Computed values

r2SCAN predicts that Si7Ge3Sn4 (Imm2) (+1% uniaxial strain along [010]) has a density of states within about 0.4 eV of the Fermi level of 0.064 states/eV per atom, an energy relative to the unstrained cell of 0.893 meV/atom and a uniaxial stress, positive in tension of 1.179 GPa.